gaseous ZrF4(NCMe)⁺, doublet, rearranged, cation of: (acetonitrile)tetrafluorozirconium by ωB97X-D3(BJ) → shortest Zr–F distance 1.864 Å, zirconium–nitrogen distance 2.227 Å
a-Al₂O₃ with a surface OH coverage of 7.2 per nm², reaction O-H* + MoO2Cl2 → O-MoO2Cl* + HCl at a full inhibitor layer of pyrrole (bound by pyrrole + OH* → C4H4N* + H2O; 2.7 per nm²), less one molecule per cell,, 1.11 nm² surface unit cell, gas-phase pressure of 10 Pa by transition-state theory on optB88-vdW//r2SCAN+rVV10 (remark: not checked against measurements; no saddle was found; one patch of a glass that a learned potential made; the products lie above the transition state; the slab has a lower form; with estimated vibrations) → log10 of the site-normalised net rate (s⁻¹) at 250 °C, parallel reactions not considered 3.9, log10 of the site-normalised net rate (s⁻¹) at 400 °C, parallel reactions not considered 3.6, log10 of the site-normalised net rate (s⁻¹) at 550 °C, parallel reactions not considered 3.2
elementary step Sc(C₂H₅)Cl₂* → ScCl₂* + C₂H₅* on Al₃Sc(111) with mixed Al/Sc termination by r2SCAN+rVV10//rev-vdW-DF2 (remark: the same calculation in rev-vdW-DF2 missed its lab check; a stray imaginary mode, so a lower structure may lie near) → transition-state energy relative to the adsorbed reactant 0.58 eV
gaseous IrOI⁺, doublet, cation of: iodooxoiridium by ωB97X-D3(BJ) (remark: a ground state's spin is unsure) → Ir partial atomic charge (Hirshfeld) 0.61 e, O partial atomic charge (Hirshfeld) -0.03 e, I partial atomic charge (Hirshfeld) 0.42 e, Hirshfeld ρs(Ir) 0.83, Hirshfeld ρs(O) 0.58, Hirshfeld ρs(I) -0.41
the gas-phase ion-pair formation e⁻ + MoCl5(NCO) → MoCl5⁺ + NCO⁻ + e⁻ by PBE0-D3(BJ)//ωB97X-D3(BJ) (remark: not checked against measurements) → minimum energy thermochemically required for the reaction at 0 K 7.42 eV
uncoated Cu₂O(111) substrate, ordered monolayer of C6H6O (R-OH → RO* + H*, R = phenyl, H* on a surface anion), grafting density 3.23 molecules/nm², 1 per simulation cell by r2SCAN+rVV10 on rev-vdW-DF2 geometries (remark: not checked against measurements; a non-stoichiometric surface may be more stable; includes a rearrangement of the surface) → average reaction energy per adsorbate (uncoated surface and gas as reference, negative = favourable) -1.54 eV
EtOH adsorbed on bare Si0.5Ge0.5(100), with buckled dimers (p(2×2)), non-dissociative adsorption, θ = 0.82 nm⁻² by rev-vdW-DF2//r2SCAN+rVV10 (remark: the same calculation in r2SCAN+rVV10 missed its lab check; one random arrangement of the alloy) → adsorption energy (negative if bound) -1.06 eV
CH₂C(CH₂)NH* → CH₂C(CH₂)N* + H* on Cu(111) by harmonic transition-state theory on RPBE//rev-vdW-DF2 → log₁₀ of the forward rate constant kf (s⁻¹) at 200 °C -3.0, log₁₀ of the forward rate constant kf (s⁻¹) at 300 °C -0.1, log₁₀ of the forward rate constant kf (s⁻¹) at 400 °C 1.9, log₁₀(k_−1/s⁻¹), reverse step, per site with θ = 1 for each reacting adsorbate, T = 300 °C 5.3
dissociative electron attachment to gas-phase CBrI₂ yielding CI₂⁻ + Br by CCSD(T)//ωB97X-D3(BJ) (remark: not checked against measurements) → minimum energy thermochemically required for the reaction at 0 K 0.18 eV
monoclinic Ga₂O₃, N_O–C_O center, lowest-energy configuration for each charge state by DFT (r2SCAN) (remark: not checked against measurements) → transition level (+1/+3) above Ev 1.46 eV, d(ET − EV)/dp, +3/+1 level -10 meV/GPa, ∂(E_CBM − ε(+3/+1))/∂P 55 meV/GPa
aqueous reaction Si(OH)3(CH=CH2) + HF → CH2(=CH2) + SiF(OH)3, 1 M in pure H2O, no dissociation, no explicit solvent waters by ωB97M-V/SMD//B3LYP-D4 (remark: checked against only a few measurements; the continuum hydrates HF too weakly) → reaction free energy at 25 °C -137.4 kJ/mol, electronic energy of reaction -131.2 kJ/mol
wurtzite AlN with Lu on 33.3% of the cation sites, (0001) film at -1% biaxial strain, one quasi-random Al32Lu16N48 cell by DFT (r2SCAN) (remark: not checked against measurements) → cell length a 3.283 Å, c 5.180 Å